[optB88-vdW] HfTiO4 (110) surface (I4_1md), 9.4-Å-thick slab (remark: doubtful: it includes the strain energy of another functional's geometry): E_surf = 1.2 J/m2
[DFT (PBEsol)] FeNiCu (P3m1), Cr atom occupying a Fe lattice site, site fraction 1/9 (remark: doubtful): a-axis length = 2.481 Å, lattice parameter c = 6.160 Å, mean distance between the dopant and its 12 nearest neighbours = 2.493 Å, change in average atomic volume = 0.033 %